Simulation summary

Within r²SCAN+rVV10, the etch step (*O)3Si(OSi(CH3)3) + HF(g) + HF(g) → (*O)3SiF + HF(g) + Si(CH3)3(OH)(g) (HF replacing OSi(CH3)3, with a second HF as the proton's relay) on amorphous SiO2 surface with OSiMe3 and OH coverages of 2.1 and 2.1 nm⁻², respectively (initial d(Si-O) = 1.59, 1.61, 1.65, 1.65 Å at the reacting Si, 1.59 Å bond broken, cell area 1.45 nm²) (remark: one patch of a glass that a learned potential made; one site of one small amorphous model) is found to have a Si-F distance at the transition state (a bond that the reaction forms) of 2.07 Å, a F-H distance at the transition state (a bond that the reaction forms) of 1.15 Å, a O-H distance at the transition state (a bond that the reaction forms) of 1.09 Å, a F···H distance in the TS, shorter of the two bonds that break of 1.13 Å, a transition-state F-H bond length, longer of the two bonds broken of 1.29 Å and a scissile Si–O bond length in the transition structure of 1.73 Å.